Calculated properties

At the r²SCAN level, Ti₂Al₁₈Ga₄NiMg₂Na₂O₄₁ [#12] shows an atomic volume of 10 Å3/atom.